Computed values

monoclinic AuAlS2 (P2/c), neutral Al monovacancy, 32-atom host supercell, chemical potentials taken from the elemental phases
functional: PBEsol
remark: doubtful
ΔEf: 5.15 eV

tetragonal MgAg2TiS4 (I-4), (100)-oriented surface, 8.5 Å thick
functional: HSE06
γ_surf: 0.46 J m⁻²

monoclinic Sc3InAl2N6 (Pm), Pb atom occupying a Sc lattice site (site 2 of 3), 1 out of 12
functional: PBEsol
calculated maximum bandgap in the neighbourhood of the Fermi energy: 0.849 eV
calculated gap between the highest occupied and lowest unoccupied levels: 0.000 eV

tetragonal ZrPS (P4/nmm), (100)-oriented surface, 7.1 Å thick
functional: mBEEF
remark: doubtful: it includes the strain energy of another functional's geometry
γ_surf: 0.84 J m⁻²

tetragonal CrGeO4 (I41md)
functional: BEEF-vdW
calculated band gap: 0.00 eV

rhombohedral Ti4C3O (R-3m), neutral Ti monovacancy (next to 3 C and 3 O), 32-atom host supercell, chemical potentials taken from the elemental phases
functional: AM05
remark: doubtful: it includes the strain energy of another functional's geometry
ΔEf: 3.97 eV

orthorhombic Co3Ni3GeSi5 (Pmm2)
functional: SCAN+rVV10
remark: doubtful: it includes the strain energy of another functional's geometry
ΔHf: -0.38 eV atom⁻¹

trigonal Pt2Ni3Sn4 (P3m1), (11-20)-oriented surface, 6.2 Å thick
functional: r²SCAN
nearest-neighbor distance averaged over all atoms: 2.561 Å
vertical distance between the film's topmost and bottommost nuclei: 4.648 Å
separation of the closest pair of atoms: 2.493 Å

monoclinic GaAlNP (Cm), S atom occupying a P lattice site (site 2 of 3), 1 out of 9
functional: LDA
remark: doubtful: it includes the strain energy of another functional's geometry
substitution energy E_sub: -0.67 eV

monoclinic Ga2Al2AsSb3 (C2)
functional: evGW0@r²SCAN
calculated maximum bandgap in the neighbourhood of the Fermi energy: 1.230 eV
calculated gap between the highest occupied and lowest unoccupied levels: 1.230 eV

Hf3Zr3CN3 (P1), Sn substituting for Zr (next to 2 C and 4 N), 1 in 9
functional: PBEsol
substitution energy E_sub: 5.57 eV

cubic RhPd7 (Fm-3m), neutral Rh monovacancy, supercell of 32 atoms, under rhodium-rich conditions
functional: r²SCAN
ΔEf: 1.17 eV